Calculated properties

At the HSE06 level, a substitutional Re impurity at the Si site in beta-silicon nitride [#176] (charge +2, spin 1/2, about Cs symmetry, nucleus: N with 2 Si at 1.79 Å and 1 Re at 1.87 Å, 1.87 Å from the atom with the most spin) shows an isotropic ¹⁴N hfcc of 4.87 MHz, an axial part b of the ¹⁴N hyperfine interaction (A∥ = a_iso + 2b) of 9.25 MHz, a quadrupolar coupling constant C_Q for nitrogen-14 of -1.56 MHz, an asymmetry parameter η of 0.20, an atomic spin population (Voronoi partitioning) of 0.165 electrons and a l = 0 projected spin population in the atom's PAW sphere of 0.004 electrons.
At the B3LYP-D4/C-PCM level, the transition state in the aqueous oxidation of the Si-H bond of SiH(SiH3)2-H (a cluster model of silicon) by H2O2 (no further explicit waters, etchant at 1 mol/L, one-step oxidation; at this point: Si-O forms, H-O forms, Si-H breaks and O-O breaks) shows a Si(central)–H(leaving) bond length of 1.524 Å, an imaginary frequency magnitude of 462 cm^-1, a length of the forming Si–O bond of 2.029 Å and an angle between the incoming and leaving groups at the reaction center of 62 °.
At the r2SCAN level, an O atom (bonded to 1 In, 2 Ga and 1 Zn; to 1 In, 1 Ga and 1 Zn without the defect; 3.27 Å from the defect) at an O vacancy holding one H (charge +1; as H on metal; the missing O was bonded to 2 Ga and 1 Zn; nearest metals Ga at 1.8 Å, Zn at 2.0 Å, Ga at 2.8 Å, Zn at 3.3 Å and Ga at 3.5 Å) in amorphous mixed oxide of indium, gallium and zinc in the atomic proportions 1:3:2 (remark: not checked against measurements; a learned potential made the glass; includes a lasting rearrangement of the glass; without the cell's charged background, about 0.2 eV higher per unit of positive charge; with the core hole its sign may differ) shows an initial-state O 1s core-level binding energy shift relative to the O average in the defect-free film of 0.23 eV and an initial-state contribution to the O 1s binding energy shift, referenced to the same atom with no defect present of 0.13 eV.
At the HSE06 ΔSCF level, an N atom (bonded to 1 H at 1.04 Å, 1 N at 1.52 Å and 2 Si at 1.93 to 1.96 Å; 1.5 Å from the defect's centre; 2.2 Å into the amorphous Si3N4 from the interface at the Ga face (0001) of GaN) at an N dangling bond (backed by two Si and one Ga) (charge +1; 1.4 Å into the amorphous Si3N4 from the interface at the Ga face (0001) of GaN) in a stack of Si3N4 on the polar faces of GaN (remark: atoms' shifts narrowly missed their lab check; one small model of the interface) shows a defect-induced shift in the N 1s binding energy of the same atom of 3.30 eV.
According to HSE06, an N dangling bond (backed by two Al and one Ga) with Se in place of the N near the interface of SiO2 on the polar faces of Al0.25Ga0.75N (1.0 Å into the Al0.25Ga0.75N from interface 2, the N face, (000-1), of Al0.25Ga0.75N against SiO2) (remark: one site in one model; this method missed its lab check) has an isotropic hyperfine coupling constant A_iso of the 77Se nucleus with the most spin density, charge state +1 of 778.8 MHz.
According to PBEsol, the Si impurity on the (111) surface of iridium (Ir) [#225] (Si adatom attached to the close-packed B-type step (triangular microfacet) of unreconstructed vicinal (332), terrace width 12.5 Å, one Si per 8.1 Å of step) has a Δz above the unrelaxed step-edge atoms of -0.31 Å, a lateral position relative to the bulk-terminated step edge (lower-terrace side positive) of 2.07 Å and a nearest Si–Ir separation of 2.36 Å.
At the HSE06 level, Cd on Ga's site next to Zn on Ga's site in wurtzite GaN [P63mc] (charge 0, spin 1, about C1 symmetry, nucleus: Ga with 4 N at 1.93 to 1.95 Å, 1.93 Å from the atom with the most spin, mean of 2 alike) (remark: the sign means little, as η is near 1) shows an e²qQ/h for ⁶⁹Ga of -6.23 MHz and an asymmetry parameter η of 0.93.
At the rev-vdW-DF2 level, an ordered monolayer of the phosphonic acid C12H24F3O3P (R-PO(OH)2 → RPO3H* + ½ H2, R = 12,12,12-trifluorododecyl) on clean rhodium (111) surface (4.6 molecules/nm², 2 per cell) (remark: not checked against measurements) shows a per-molecule reaction energy ΔE_r (from the uncoated surface and gaseous reactant, ΔE_r < 0 favorable) of -2.38 eV, an area-normalised energy of reaction between the uncoated substrate and the vapour (negative when exothermic) of -11.0 eV/nm² and a bare-substrate work function of 5.46 eV.
According to r²SCAN+rVV10//rev-vdW-DF2, dissociation of adsorbed Si₂H₆ into 2 adsorbed SiH₃ on Mo(321) at a Br precoverage of 6.3 nm⁻² (lateral cell area: 1.11 nm²) (remark: the same calculation in rev-vdW-DF2 missed its lab check on clean surfaces' barriers; the layer rearranges into a higher form than its reference, and a lower one may exist; the barrier may be far too high, as the path may not begin at the reactant's lowest pose; only an estimate, as no saddle converged) has a reverse barrier height, E_b,rev, from products at infinite separation on the surface of 3.36 eV.
According to RPBE, Mg substituting for Rh at the Σ5 (310)[001] symmetric tilt grain boundary in CsCl-type RhAl (one solute atom per 0.84 nm²) (remark: not checked against measurements) has a minimum segregation energy over all sites, relative to a substitutional site in bulk RhAl (negative if bound) of -1.57 eV.
According to HSE06 on r²SCAN geometries, the 36 Ga atoms in amorphous mixed oxide of indium, gallium and zinc in the atomic proportions 1:2:1 (no defects, quench #7) (remark: such values missed their lab check; a learned potential made the glass) has a site-averaged absolute value of C_Q for ⁷¹Ga (all Ga sites) of 16.1 MHz, a magnitude of the ⁷¹Ga quadrupole coupling constant C_Q averaged over the 20 atoms with 4 O nearest neighbors of 15.6 MHz and a magnitude of the ⁷¹Ga quadrupole coupling constant C_Q averaged over the 16 atoms with 5 O nearest neighbors of 16.7 MHz.
At the rev-vdW-DF2 level, an isolated Na adatom on H-terminated Ge(100)-(2×1) (one H per dimer atom) (remark: the same calculation in r2SCAN+rVV10 missed its lab check on barriers; it lies within the top layers, so is no ordinary adatom) shows an E_d (hopping, easiest direction) of 0.057 eV and an activation energy for surface diffusion by hopping, second-lowest-barrier direction of 0.325 eV.
At the transition-state theory on r²SCAN+rVV10 level, a lone Sb adatom at a square-microfaceted A step on Cu(111) (remark: this method missed its lab check on barriers; the prefactor is assumed, and may be tenfold off; only a scale, as the barrier is under 3 kT) shows a single-path rate of adatom descent at the step via atomic exchange at 400 °C of 1.5e+11 s⁻¹.
At the r2SCAN level, an O atom (bonded to 3 Ga; 2.76 Å from the defect) at interstitial H (charge -1; as H on metal; nearest metals In at 1.8 Å, In at 2.1 Å, In at 3.1 Å, Ga at 3.3 Å and Ga at 3.3 Å) in a-In-Ga-O (cation ratio In:Ga = 1:1) (remark: such values missed their lab check; a learned potential made the glass; usually not the lowest form at this charge; includes a lasting rearrangement of the glass) shows an oxygen-17 quadrupolar coupling C_Q of 5.97 MHz and an electric field gradient asymmetry parameter of 0.52.
According to r²SCAN-D4//ωB97X-D3(BJ), the gas-phase dissociative electron attachment e⁻ + Hf(GeH3)(NMe2)3 → Hf(NMe2)3⁻ + GeH3 (remark: not checked against measurements) has a thermodynamic threshold energy at 0 K of 2.95 eV.
At the r2SCAN level, the O_i–P_Ru defect pair in ruthenium (Ru) [#194] (pair at 1.67 Å in a cell of 96 lattice sites, no bridging host atoms, 3 Ru in the first shell of O) shows a displacement of P from the ideal lattice site of 0.64 Å.
At the r2SCAN level, a Zn atom (bonded to 5 O; 2.81 Å from the defect) at interstitial H (charge -1; as a hydroxyl; nearest metals Zn at 2.4 Å, In at 2.5 Å, Zn at 2.8 Å, Zn at 2.8 Å and Zn at 2.9 Å) in a-In-Zn-O (cation ratio In:Zn = 2:1) (remark: such values missed their lab check; a learned potential made the glass; it may ionize in a larger cell; metals trap two of the electrons, and in HSE06 such forms are almost never as stable as charge +1; includes a lasting rearrangement of the glass) shows a C_Q(⁶⁷Zn) of -22.6 MHz and an electric field gradient asymmetry parameter of 0.23.
At the PBE0-D3(BJ)/SMD//B3LYP-D4 level, Si–O bond cleavage in water of the SiON model cluster Si(NH₂)₂(OH)–OSiH₃ by F⁻ accompanied by NH₄⁺ (1 M pre-complexed etchant, +3 explicit H2O, associative route) (remark: this method missed its lab check; the change with temperature is unreliable; probably overstates the barrier, as another protonated group would leave first) shows a common logarithm of the transition-state theory (TST) rate per bond per second with 1 molar pre-associated etchant at 80 °C of 2.4.
At the HSE06 level, the complex formed by a substitutional Mg impurity at the Al site and a substitutional Mg impurity at the Al site in corundum (alumina) (charge 0, spin 1, about Ci symmetry, nucleus: O with 3 Al at 1.82 to 1.94 Å and 1 Mg at 1.94 Å, 2.86 Å from the atom with the most spin, mean of 2 alike) shows a ¹⁷O A-tensor eigenvalue of smallest magnitude of 0.90 MHz, a principal component of A(¹⁷O) with the second-largest magnitude of 1.83 MHz, an oxygen-17 hyperfine interaction tensor eigenvalue farthest from zero of -6.09 MHz and a core-polarisation term of the isotropic ¹⁷O HFCC of 2.23 MHz.
According to r²SCAN on r²SCAN+rVV10 geometries, a surface O atom (bonded to Zn, and to Hf of the adsorbate; accepting an H bond from O; 0.6 Å above the adsorbate-free surface's top heavy atom) beside intact adsorbed HfCl4 on ZnO(0001) (wurtzite, hydroxylated, 5.6 bridging OH/nm²) (adsorbed at a surface density of 0.92 × 10¹⁴ per cm²) (remark: the slab has an unscreened polarization field; a bond of the surface opens) has an O Bader charge (ground state) of -1.17 e and a Bader charge of O with the core hole (hole charge included) of -0.72 e.
According to LAK on r²SCAN geometries, an O atom (bonded to 3 In and 1 Zn; 3.94 Å from the defect) at interstitial H (charge +1; as a hydroxyl; nearest metals Zn at 2.4 Å, In at 2.5 Å, Zn at 2.7 Å, In at 2.8 Å and Ga at 2.8 Å) in amorphous In-Ga-Zn oxide (In:Ga:Zn = 3:1:2) (remark: such values missed their lab check; a learned potential made the glass) has an oxygen-17 quadrupolar coupling C_Q of -2.58 MHz.
According to rev-vdW-DF2, HBr adsorbed on TiN(111) with F occupying all sites of the next N layer (non-dissociative adsorption, θ = 1.08 nm⁻²) (remark: not checked against measurements; an idealized termination) has an adsorption energy, negative when adsorption is favourable of -0.13 eV.
According to HSE06 on r²SCAN geometries, an O atom (bonded to 1 Ga and 2 Zn; 2.75 Å from the defect) at an O vacancy with one H 3.1 Å away (charge -1; as H on metal; the missing O was bonded to 3 Ga; the metals nearest to the vacant site are Ga at 1.6 Å, Ga at 2.3 Å, Ga at 2.6 Å, Ga at 3.0 Å and Zn at 3.2 Å) in amorphous mixed oxide of indium, gallium and zinc in the atomic proportions 1:4:1 (remark: such values missed their lab check; a learned potential made the glass; it may ionize in a larger cell; metals trap two of the electrons, and in HSE06 such forms are almost never as stable as charge +1; includes a lasting rearrangement of the glass) has an oxygen-17 quadrupolar coupling C_Q of 4.17 MHz.
At the PBEsol on rescaled r²SCAN geometries level, a free-standing 0.47 nm diameter [100] nanowire of Ru2Al3 [I4/mmm] (4 atoms per repeat, as Al2Ru2, 300 K, current along the wire) (remark: not checked against measurements; functionals differ widely on its moments) shows a ballistic conductance of 3.49 G₀, a Sharvin conductance per unit area of 1.54 ×10¹⁵ S/m², a specific ballistic conductance (G/A) divided by its bulk value of 3.13, a ratio of electrical conductivity to that of the bulk for a common constant relaxation time of 2.95 and a percentage of ballistic conductance carried by majority-spin electrons of 43 %.